Computed values

1. Pd5AlI2, 2D sheet, +1.5% in-plane uniaxial strain perpendicular to the shortest lattice vector: PBEsol (remark: doubtful) DOS near EF (about ±0.2 eV) 0.341 states/eV per atom
2. TiBiFe2O6 (No. 146): LDA DOS near EF (about ±0.2 eV) 0.817 states/eV per atom, electron spin polarization in an energy window around EF 12.11 %, maximum site-projected spin moment 3.403 Bohr magnetons
3. NbPbC2 (No. 164): PBEsol DOS near EF (about ±0.2 eV) 0.368 states/eV per atom
4. α-MoSi2 (I4/mmm), at 3 GPa: LAK DOS near EF (about ±0.2 eV) 0.063 states/eV per atom